Calculated properties

a free-standing (011) film of 7 cation layers cut from non-polar orthorhombic (Pbcn) ZrO2 (indexed on a 5.0 × 5.6 × 5.2 Å cell, bare) was studied in HSE06 on r2SCAN+rVV10 geometries (remark: not checked against measurements; the Pbcn crystal isn't quite a minimum; the film left that phase as it relaxed, and what it became depends on the search; the k-mesh can miss a band edge), where its E_vac − E_VBM averaged over both surfaces equals 7.46 eV, its electron affinity averaged over both surfaces equals 1.86 eV and its calculated band gap E_g (counting any surface states) equals 5.60 eV.